DFT results

With GFN1-xTB (tight binding), we obtain for 21H-SiC (under biaxial strain of +1% in the (0001) plane) an electron effective mass of 0.70 m_e. In experiments on unstrained SiC (phase not stated), the electron mass is 0.6 m_e (mean value). Calculations on Co4Cu (R-3m) with GGA-PBEsol yield a cell volume per atom of 10.6 Å³ per atom. With HSE, we obtain for Au2InAsSe4 (I-4) a calculated band gap Eg of 0.85 eV. Calculations on GaFe₇ (I4/mmm, tetragonal) with PET-OMat-S (machine-learned potential) yield a wavenumber of the lowest-lying optical phonon at the Brillouin zone centre (negative if imaginary) of 138.1 1/cm. With rev-vdW-DF2, we obtain for B2 ZnY (Pm-3m) a bulk modulus B of 64 GPa. As measured, it has a bulk modulus of 62 GPa. With r²SCAN, we obtain for InSc₆AlN₈ (C2/m, monoclinic) a harmonic mean of the directional hole effective masses of 0.385 m_e. With r²SCAN+rVV10, we obtain for Sr4RhAg3 (R-3m) a D(E) averaged from about 0.2 eV below to about 0.2 eV above EF of 0.529 states/eV per atom. Calculations on GaNb₂C MAX phase with HISS+SOC yield a D(E) averaged from about 0.2 eV below to about 0.2 eV above EF of 0.330 states/eV per atom. Calculations on SnCl₃Br (Pmn2₁, orthorhombic) (under 1 GPa pressure) with TASK yield an electron effective mass of 1.45 m_e. Calculations on AlPdTcTi (F4̄3m, cubic) with vdW-DF2 yield a wavenumber of the lowest-lying optical phonon at the Brillouin zone centre (negative if imaginary) of 190.3 1/cm. Calculations on PbTiMg₂ (P4/mmm, tetragonal) with MACE-MPA-0 (machine-learned potential) yield a wavenumber of the lowest-lying optical phonon at the Brillouin zone centre (negative if imaginary) of 123.0 1/cm. With r²SCAN+D3(BJ), we obtain for ZnS₂C₂Se₆F₆ (R3̄, rhombohedral) (under 8 GPa pressure) a change in cell volume of -20.82 %. With rVV10, we obtain for hexachlorobenzene (C₆Cl₆) a cell volume per atom of 18.2 Å³ per atom. With HSE06+BSE, we obtain for AgBC4N4 (P-43m) (at 1.5 GPa) a lowest direct exciton binding energy of 1.817 eV, a lowest dipole-allowed exciton energy of 4.352 eV and a 589 nm refractive index with excitonic contributions included of 1.701. Calculations on PtPd₆Fe (P4/mmm, tetragonal) with PET-OMat-S (machine-learned potential) yield a bulk modulus B of 139 GPa. Calculations on MgSn₂O₃ (Pmn2₁, orthorhombic) with LAK yield an electron effective mass of 0.45 m_e.